DFT results

With HSE06, we obtain for InCeNSe₂ (R3̄m, rhombohedral) (carriers: electrons) a smallest HSE06 direct gap between the first and second conduction bands near the band edge (up to 5 eV) of 0.04 eV.
With Boltzmann equation in r2SCAN, we obtain for orthorhombic ZnGeN₂ (temperature: 300, grain: 2) an isotropic average of the lattice thermal conductivity tensor at room temperature (Boltzmann transport, r2SCAN meta-GGA) of 64.45 W/m·K, a 300 K lattice thermal conductivity (LTC) in the lowest-κ direction from r2SCAN Boltzmann transport calculations of 62.44 W/m·K, a r2SCAN Boltzmann-transport lattice thermal conductivity anisotropy (highest/lowest direction) at room temperature of 1.08, an average frequency-normalised phonon linewidth at room temperature (Boltzmann transport, r2SCAN) of 0.72 %, an off-diagonal fraction κ_OD/κ_L at room temperature (BTE, r2SCAN) of 0.31 % and an average lattice thermal conductivity at room temperature for a grain size of 2 nm (BTE, r2SCAN) of 1.65 W/m·K.
With r2SCAN+U, we obtain for IrRh₂Fe₂LiO₈ (P4₃2₁2, tetragonal) a formation energy from the elements of -1.32 eV per atom.
Calculations on WAs₂Te₂ (P3m1, trigonal) with r2SCAN+rVV10 yield a cell volume per atom of 25.9 Å3/atom.
With PBE0, we obtain for TaLiCs₂O₄ (Pca2₁, orthorhombic) a calculated bandgap of 6.56 eV.
With HSE06, we obtain for ZnRu₄Ta₂Si (P4/mmm, tetragonal) a calculated minimum direct band gap of 0.16 eV.
Calculations on the In₂TlI₃ (011̄4) surface (P3̄m1, trigonal) with r2SCAN+rVV10 yield a surface energy per unit area of 0.24 J/m2.
With r2SCANh, we obtain for B1 MgTe a high-frequency relative permittivity of 7.24, a minimum optical phonon frequency at q = 0 of 142 cm-1 and a highest Γ-point phonon frequency including LO–TO splitting of 256 cm-1.
Calculations on In₄RhMg (Pmma, orthorhombic) with r2SCAN yield a formation energy from the elements of -0.29 eV per atom.
Calculations on Cs₂Cl (R3̄m, rhombohedral) (spin-orbit: if heavy) with phonons alone in r2SCAN, at 300 K (remark: relaxed again to a volume 8% larger than its try's) yield a phonon contribution to the electrical resistivity at room temperature at the r2SCAN level, with any spin-orbit coupling (SOC) correction included of 11.24 μΩ cm and an electronic mean free path ℓ at room temperature from r²SCAN, with any spin–orbit coupling correction included of 56.0 nm.
Calculations on Sn₂InNaP₄ (I4̄, tetragonal) with r2SCAN yield a bulk modulus K of 55 GPa.
Calculations on MoMg₃As₂S₂ (P6₃/mmc, hexagonal) with r2SCAN (remark: without LO-TO splitting) yield a highest phonon wavenumber at q = 0 (without LO–TO splitting) of 411 cm-1.